DFT results

Si–O bond scission in SiF₃-OSi(OH)₃, a molecular model of SiO₂, via acidic hydrolysis with H₃O⁺ in water (2 extra explicit H2O, [etchant] = 1 M, associative pathway) was studied in LC-ωPBE-D3(BJ)/SMD//B3LYP-D4 (remark: this method missed its lab check; the change with temperature is unreliable; probably too high, as the hydronium must stay beside the bond), where its log10 of the Eyring rate constant per bond (s⁻¹) at 80 °C and 1 M etchant equals 0.1 and its log10 of the Eyring rate constant per bond (s⁻¹) at 160 °C and 1 M etchant equals 0.5.

the Si(NH₂)₂–NH linkage (Si–N) in the cyclic silicon nitride cluster Si(NH₂)₂NH(SiH₂NH)₃ cleaved by HF together with H₃O⁺ in aqueous solution (3 additional explicit water molecules, 1 M preassociated etchant, associative pathway) was studied in ωB97M-V/C-PCM//B3LYP-D4 (remark: this method missed its lab check; the change with temperature is unreliable; another path, with a much lower barrier, may be taken instead; ωB97M-V's Si-N barriers are far below those from measured etch rates), where its log10 of the reaction rate per bond in 1/s from the Eyring equation at 80 °C with the preassociated etchant complex at 1 M equals 6.5.

The band of the umbrella of CH3 bonded to N (4 modes per cell) at the reacting site before the step N-Hf(NH2)(NMe2)2* + NH3 → N-Hf(NH2)2(NMe2)* + HNMe2 (earlier: Hf(NMe2)4 binds at N-H and loses NMe2 as HNMe2, then NH3 replaces the grafted group's NMe2 with NH2, releasing HNMe2) on β-phase Si₃N₄ (0001) surface with areal densities of 6.0 NH₂/nm² and 6.0 NH/nm² (cell covering 1.5 square nanometres) was studied in r²SCAN+rVV10 (remark: not checked against measurements), where its per-cell infrared absorption intensity for light polarized normal to the surface equals 2.1 km/mol.

A Zn atom (with a share of the trapped electrons; neighbours O at 2.00, 2.18 and 2.19 Å; nearest metal Ga at 2.52 Å; 1.5 Å from the defect) at an O vacancy (charge 0; the missing O was bonded to 2 Ga and 1 Zn; nearest metals Zn at 1.5 Å, Ga at 1.9 Å, Ga at 2.4 Å, Zn at 3.2 Å and Zn at 3.4 Å) in amorphous Ga-Zn oxide (Ga:Zn = 1:2) was studied in DFT (r2SCAN) (remark: a learned potential made the glass), where its n_s(defect) − n_s(no defect) within the same atom's sphere equals 0.09.

Within DD-PBE0 on HSE06 geometries, the In-S pair (In_{Hf}–S_{O}) in monoclinic HfO₂ in P2₁/c (charge 0, spin 1/2, on the O site with 3 Hf at a mean 2.08 Å, about C1 symmetry, nucleus: O with 2 Hf at 2.06 to 2.07 Å, 1 In at 2.34 Å and 1 S at 2.36 Å, 2.36 Å from the atom with the most spin) (remark: this charge is never the stable one) is found to have an isotropic part of the ¹⁷O hyperfine tensor of -62.9 MHz, an anisotropic part b of the ¹⁷O hyperfine interaction (A∥ = a_iso + 2b) of -58.9 MHz, a C_Q(¹⁷O) of -4.98 MHz and a net spin within the atom's Voronoi cell of 0.356 electrons.

The Cu-Ga pair (Cu_{Zn}–Ga_{Zn}) in OZn (charge +1, spin 1/2, about C1 symmetry, nucleus: Ga with 4 O at 1.84 to 1.87 Å, part of the defect, 3.37 Å from the atom with the most spin) was studied in r²SCAN on HSE06 geometries, where its e²qQ/h for ⁶⁹Ga equals -7.39 MHz and its net spin within the atom's Voronoi cell equals 0.000 electrons.

Within optB88-vdW//rev-vdW-DF2, H₂O* → OH* + H* on Cp-precovered Ru(101̄5) (1.8 Cp/nm²) (1.69 nm² of surface per periodic cell) (remark: not checked against measurements) is found to have a ΔE_rxn (species adsorbed separately) of -1.00 eV.

An O atom (bonded to 2 Ga and 1 Zn; 3.54 Å from the defect) at an O vacancy (charge +2; the missing O was bonded to 3 In; nearest metals In at 2.1 Å, In at 2.2 Å, In at 2.4 Å, Ga at 3.2 Å and In at 3.3 Å) in amorphous InGaZnO₄ was studied in DFT (r2SCAN) (remark: not checked against measurements; a learned potential made the glass; without the cell's charged background, about 0.2 eV higher per unit of positive charge; with the core hole its sign may differ), where its initial-state O 1s binding energy relative to the average for oxygen in the defect-free film equals 0.48 eV and its initial-state contribution to the O 1s binding energy shift, referenced to the same atom with no defect present equals 0.20 eV.

Pt replacing Ga in GaP (total spin moment of 1 μB in the 0 charge state and 0 μB in the -1 charge state) was studied in HISS (remark: the spin is unsure; a lower electronic state was found; such values missed their lab check), where its relaxation energy in charge state 0, from the equilibrium geometry of charge state -1 equals 0.25 eV, its S (q = 0, from the q = -1 geometry) equals 17, its effective phonon energy at charge 0, 0/-1 configuration coordinate equals 13 meV, its relaxation energy in charge state -1, from the equilibrium geometry of charge state 0 equals 0.20 eV, its S (q = -1, from the q = 0 geometry) equals 15 and its effective phonon energy at charge -1, 0/-1 configuration coordinate equals 12 meV.

Within ωB97X-D3(BJ), the gas-phase protolysis MoCp2Cl2 + CH3OH → Mo(CH3O)Cp2Cl + HCl is found to have a ΔS_rxn at 298 K and 1 bar of -35.4 J/(mol K) and a reaction zero-point energy change ΔE_ZPE of -10.9 kJ/mol.

Within HISS, Bi replacing Sn in rutile O₂Sn (total spin moment of 0 μB in the +1 charge state and 1 μB in the 0 charge state) (remark: such values missed their lab check) is found to have a vertical excitation energy from the defect level to the CBM, initial charge state 0 of 2.15 eV and a vertical emission energy for radiative capture of a hole by the defect in charge state 0 of 1.90 eV.

The Mg-Ti pair (Mg_{Zr}–Ti_{Zr}) in baddeleyite (O₂Zr) (charge -1, spin 1/2, about C1 symmetry, nucleus: Zr with 7 O at 2.03 to 2.26 Å, 2.21 Å from the atom with the most spin) was studied in r²SCAN on HSE06 geometries (remark: this charge is never the stable one; the isotropic part is numerically unsure by about 3 MHz; the isotropic part lacks core polarization; in a test radical the isotropic part was over 25% off the all-electron value), where its ⁹¹Zr isotropic hyperfine coupling constant equals 10.5 MHz.

The F-Mg pair (F_{O}–Mg_{Ti}) in rutile (O₂Ti) (charge 0, spin 1/2, about C1 symmetry, nucleus: Mg with 1 F at 2.01 Å and 5 O at 2.02 to 2.06 Å, part of the defect, 2.06 Å from the atom with the most spin) was studied in r²SCAN on HSE06 geometries (remark: this charge is never the stable one), where its ²⁵Mg quadrupolar coupling constant C_Q equals 4.44 MHz and its net spin within the atom's Voronoi cell equals -0.003 electrons.

enol-Hacac adsorbed on clean InAs(110) (undissociated, 0.64 molecules/nm²) was studied in r²SCAN+rVV10, where its distortion energy of the surface on adsorption equals 0.07 eV, its E(adsorbate in adsorbed geometry) − E(relaxed free adsorbate) equals 0.05 eV, its interaction energy of the deformed adsorbate and surface equals -1.17 eV and its nonlocal correlation contribution to the adsorption energy (dispersion) equals -0.36 eV.

the first transition state in the aqueous cleavage of the Si-C bond of Si(OSiH3)2(OH)-CH3 (a cluster model of a low-k organosilicate) by two HF (3 further explicit waters, etchant at 1 mol/L, its parts already together, associative path; at this point: Si-F forms and H transfer) was studied in ωB97M-V/SMD//B3LYP-D4, where its Si-C Wiberg bond order (bond to the leaving group) equals 0.80, its IAO atomic charge at the Si centre equals 1.80 e, its intrinsic atomic orbital (IAO) charge of the departing carbon equals -0.91 e and its Wiberg bond index of the forming Si–F bond equals 0.23.

Sc/V co-substituted Pca2₁ HfO₂ (Sc on 9.38% of cation sites, V on 9.38% of cation sites) (no applied stress, random alloy modelled by one Hf₂₆Sc₃V₃O₆₄ SQS, single-domain, axis convention: 1 the longest axis, 3 parallel to P on the fluorite-referenced branch) was studied in DFT (LDA) (remark: not checked against measurements; uncertain, as one strain is very soft), where its d31 equals -3.9 pm/V, its d32 equals -1.8 pm/V, its d15 equals -29.8 pm/V and its d24 equals 1.4 pm/V.

The etch step (*O)2SiF2 + HF(g) + H2O(g) → (*O)SiF3 + *OH + H2O(g) (HF breaking the Si-O back bond, with H2O as the proton's relay) on α-quartz SiO2(0001) with 9.7 F per nm² (1.44 nm² cell) was studied in RPBE//r²SCAN+rVV10 (remark: not checked against measurements; a better way to the gas may need less; a state may be no true minimum), where its energy required to desorb the volatile reaction product equals 0.20 eV.

Within DD-PBE0 on HSE06 geometries, the Be-Be pair (Be_{Si}–Be_{Si}) in 4H-CSi in P6₃mc (4H polytype, charge -1, spin 1/2, on the hexagonal site of Si and the hexagonal site of Si, about C1 symmetry, nucleus: Si with 4 C at 1.84 to 1.93 Å, 1.87 Å from the atom with the most spin) is found to have a net spin within the atom's Voronoi cell of 0.005 electrons.

Within harmonic transition-state theory on optB88-vdW//rev-vdW-DF2, the reaction Rh(C2H4)2(Cp)* → Rh(C2H4)2* + (Cp)* on Rh(111) precovered with 7.6 CO per nm² (1.57 nm² of surface per periodic cell) (remark: the same calculation in rev-vdW-DF2 missed its lab check on clean surfaces' barriers; any barrier to entering the layer is left out; DFT didn't follow the whole path; may be too fast, as any rise to the separated fragments isn't counted) is found to have a log10 of the probability of reaction per impinging gas molecule at 300 °C, provided the layer does not block it of 0.0.

Within DFT (PBEsol), the solute Ga on the (100) surface of Cu in Fm-3m (unreconstructed, with the step along [011], on the vicinal (9 -1 1) surface with terraces 11.4 Å wide, one Ga per 7.6 Å of step, with Ga attached to the step as an adatom) (remark: converged only to about 0.04 eV) is found to have a ΔΦ relative to the clean surface of -0.06 eV.

An Al atom (bonded to 3 N at 1.86 to 1.90 Å and 1 Se at 2.38 Å; bonded to the added Se; 1.0 Å into the Al0.25Ga0.75N from the interface at the metal face (0001) of Al0.25Ga0.75N) at an N dangling bond (backed by two Si and one Al) with Se in place of the N (charge +2; 1.4 Å into the amorphous Si3N4 from the interface at the metal face (0001) of Al0.25Ga0.75N) in a stack of slab of Al₀.₂₅Ga₀.₇₅N with Si₃N₄-covered polar faces was studied in r²SCAN ΔSCF on HSE06 geometries (remark: atoms' shifts narrowly missed their lab check; one small model of the interface; includes a wider rearrangement of the stack; its carriers may lie in a trap of the stack's own; a bond of the stack has broken; the frozen core made Al's shifts 12% off in test molecules), where its E_B(Al 2p) − ⟨E_B⟩(Al 2p inside defect-free Al₀.₂₅Ga₀.₇₅N) equals 0.76 eV.

Within hybrid DFT (HSE06), an In vacancy near the Al₂O₃/As-terminated In₀.₅Ga₀.₅As(001) interface (depth 2.3 Å in In₀.₅Ga₀.₅As from interface 2, the lower (001) In₀.₅Ga₀.₅As face, As-terminated, in contact with Al₂O₃, bonded to 4 As) (remark: one site in one model) is found to have a net magnetic moment (spin only) in charge state -3 of 0.00 μB and a nearest As–As spacing across the vacancy for q = -3 of 3.31 Å.

Ge-H bond oxidation by H₂O₂ with NH₃ in aqueous solution, Ge(GeH₃)₃-H cluster model of germanium (3 additional explicit water molecules, 1 M preassociated etchant, single-step oxidation) was studied in PBE0-D3(BJ)/SMD//B3LYP-D4 (remark: this method missed its lab check; ωB97M-V's barriers for Ge and SiGe are far above those from measured etch rates), where its Gibbs free energy barrier at 25 °C (largest rise from the reactants or any preceding minimum) equals 120.0 kJ/mol and its log10 of the reaction rate per bond in 1/s from the Eyring equation at 25 °C with the preassociated etchant complex at 1 M equals -8.2.

Within r²SCAN on r²SCAN+rVV10 geometries, a P-3m1 hexagonal La₂O₃ (0001) film, free-standing, 4 cation layers (indexed using lattice parameters 3.9, 3.9 and 6.1 Å, 2×2 simulation cell, 5 HF per 53 Å² added to each of the two surfaces) (remark: not checked against measurements; the film left that phase as it relaxed, and what it became depends on the search; the phase may yet survive in DFT; sensitive to the arrangement of H) is found to have a magnitude of the vacuum-level offset between the two faces of 0.01 eV.